Simulation summary

Compound; Space group; Functional; Remark; Formation energy from the elements [eV/atom]; experimental value
HfRuNiAl; #216; PET-OMat-S (machine-learned potential); -; -0.65; -
YScZnNi; #216; SevenNet-l3i5 (machine-learned potential); -; -0.34; -
CsKBrI; R3m; DFT (r2SCAN); -; -1.96; -
BeCN₂; #119; PET-OMat-S (machine-learned potential); -; -0.53; -
BaLaZnNbO6; P1; DFT (LDA); doubtful: it includes the strain energy of another functional's geometry; -3.07; -
Ti₃WC₃N; #160; DFT (r2SCAN); -; -1.04; -
ordered W₀.₅Mo₀.₅Ge₀.₅Si₁.₅; #123; MS-B86bl; -; -0.31; -
Cs2RbBr3; P-3m1; AM05; doubtful: it includes the strain energy of another functional's geometry; -1.82; -
HfIrPtNi; #47; DFT (PBEsol); -; -0.80; -
LiAgSc₂Te₄; #82; DFT (r2SCAN); -; -1.01; -
Cu₃Al; #194; DFT (r2SCAN); -; -0.20; Cu3Al (phase not stated): formation enthalpy = -16.8 kcal/mol (298 K)
ordered Ba₀.₅Ca₀.₅LiZn; #164; DFT (PBEsol); -; -0.07; -
HfAu2; I4/mmm; hybrid DFT (HSE06); -; -0.57; -
ordered Hf₀.₅Zr₀.₅VGe; #107; r2SCAN+SOC; -; -0.71; -
Cs₃Au₂Br; #123; DFT (r2SCAN); -; -0.95; -
Sr₃Se₂Te; #164; DFT (LDA); -; -1.99; -
Hg₆Se₄TeS; #8; hybrid DFT (HSE06); -; -0.29; -
TaZrMoP₃; #146; TM; -; -1.00; -
Zr₂CS; #160; DFT (LDA); -; -1.61; -
ordered Ba₀.₅Ca₀.₅Ge₂S₅; #1; SevenNet-l3i5 (machine-learned potential); -; -0.70; -
Y2HfO3; I4/mmm; revTPSS; -; -2.63; -
Y₂RhPd; #225; DFT (r2SCAN); -; -0.90; -
NbW₃Ru₂C₃; #156; DFT (LDA); doubtful: it includes the strain energy of another functional's geometry; 0.08; -
RbGe₂N₂I₃; #59; DFT (LDA); doubtful: it includes the strain energy of another functional's geometry; -0.23; -
ordered TiPtSn₀.₂₅Si₀.₇₅; #215; DFT (r2SCAN); -; -1.01; -
SrLaNaSSe₂; #63; PET-OMat-S (machine-learned potential); -; -1.72; -
Mg₆ZrTe₈; #225; DFT (PBEsol); -; -0.80; -
NaCuS; #216; DFT (PBEsol); -; -0.42; -
LaNi₂P₂; #139; MACE-MPA-0 (machine-learned potential); -; -1.01; -
MgAgPtZn; #216; DFT (LDA); -; -0.45; -
Mn₃NiN; #115; hybrid DFT (HSE06); -; -0.24; -
InTeS; #63; DFT (PBEsol); -; -0.34; -